BiInO3 in Pnma, (001) surface, 8.4 Å film
functional: r2SCAN
EA: 2.74 eV

trigonal F6GaLiTl2 in P-3m1, (11-20) face, film 5.9 angstroms in thickness
functional: PBEsol
EA: 2.36 eV

monoclinic BrLiO2Po in P21/m, (010) face, film 6.1 angstroms in thickness
functional: r²SCAN+rVV10
EA: 3.11 eV

monoclinic Al2Ga2NP3 in Cm, (010) face, film 3.7 angstroms in thickness
functional: WC
EA: 3.58 eV

tetragonal Pb2SeTe in I41/amd, (100) face, film 9.4 angstroms in thickness
functional: TASK
EA: 2.90 eV

triclinic NaO4S in P-1, (001) face, film 17.3 angstroms in thickness
functional: PBEsol
EA: 3.37 eV

orthorhombic AgSe2Y in P212121, (001) face, film 13.6 angstroms in thickness
functional: HSE03
EA: 4.34 eV

tetragonal CdHg2Se5Zn2 in I-4m2, (100) face, film 8.3 angstroms in thickness
functional: r2SCAN
EA: 4.39 eV

rhombohedral CaZrO3 (calcium zirconium oxide) in R-3, (10-11) face, film 9.2 angstroms in thickness
functional: HSE06
EA: 1.16 eV

AsSeCl in P63mc, sheet, 3 layers
functional: LDA
remark: doubtful
EA: 6.73 eV

InTe in R-3m, sheet, 2 layers
functional: r²SCAN+D4+SOC
EA: 3.95 eV

hexagonal Ba2BiLi2Sb in P-6m2, (11-20) face, film 12.3 angstroms in thickness
functional: HSE06
EA: 2.57 eV

monoclinic CaO2 (calcium peroxide) in C2/c, (010) face, film 5.3 angstroms in thickness
functional: HISS
EA: 1.06 eV

orthorhombic I5Na4Tl in Immm, (010) face, film 9.9 angstroms in thickness
functional: r2SCAN
EA: 2.17 eV

monoclinic AgGaS3Zn in Cm, (010) face, film 5.7 angstroms in thickness
functional: LDA
EA: 4.22 eV

monoclinic MnO5Se2 in C2/c, (001) face, film 7.6 angstroms in thickness
functional: HSE06
EA: 2.47 eV

GaAl3P2As2 in P3m1, (11-20) surface, 7.9 Å film
functional: PBEsol
EA: 3.94 eV

chalcopyrite GaInSb2, (110) face, film 11.2 angstroms in thickness
functional: WC
EA: 3.88 eV

copper(II) molybdate-III, (100) face, film 13.9 angstroms in thickness
functional: rVV10
remark: not the ground state
EA: 5.01 eV

monoclinic Se4Sn3 in C2/m, (110) face, film 7.6 angstroms in thickness
functional: LDA
EA: 4.65 eV

monoclinic Sb2Se3 (antimony triselenide) in P21/m, (010) face, film 6.0 angstroms in thickness
functional: HSE06
EA: 4.63 eV
experiment: Sb2Se3 (Pnma): electron affinity 4.15 eV

monoclinic AgBr2I in C2/m, (100) face, film 11.0 angstroms in thickness
functional: HSE06
EA: 4.85 eV

orthorhombic GeI3In in Cmcm, (110) face, film 4.1 angstroms in thickness
functional: HSE06
remark: doubtful: the cell's symmetry or starting geometry may have kept it from a lower structure
EA: 4.51 eV

TaO2I in Cmcm, sheet, 1 layer
functional: HSE12s
EA: 4.66 eV